Computed values

Calculations on Cd2Zn4S2Te3Se (Cm) with vdW-DF-C09 yield an energy of mixing from CdZn2STe2 and CdZn2SSe2 in the P3m1 structure of 4.972 meV/atom.
Calculations on CdZn2STeSe (Cm) with vdW-DF-C09 yield an energy of mixing from CdZn2STe2 and CdZn2SSe2 in the P3m1 structure of 5.202 meV/atom.